r2SCAN shifted to the HSE06 gap run on Sn2Be2As3P (#5) finished: RI at 589 nm (vibration direction 11° from a) = 3.72, refractive index nb at 589 nm = 3.95, n (λ = 589 nm, E at 15° to c) = 3.98
r2SCAN+rVV10 shifted to the HSE06 gap run on Hg3PuO2F6 (Cmmm) finished: na(589 nm) = 1.96, refractive index nb at 589 nm = 2.04, index of refraction along c at a wavelength of 589 nm = 1.76
r2SCAN shifted to the HSE06 gap run on zinc phosphate (#14) finished: 589 nm index of refraction with vibration direction nearly normal to (001) = 1.70, RI at 589 nm (vibration direction 8° from a) = 1.72, refractive index nb at 589 nm = 1.74
r2SCAN+U shifted to the HSE06 gap run on brannerite-type MnV2O6 (C2/m) finished: n (λ = 589 nm, E at 6° to c) = 2.55, refractive index nb at 589 nm = 2.56, refractive index at 589 nm nearly normal to the bc plane = 2.95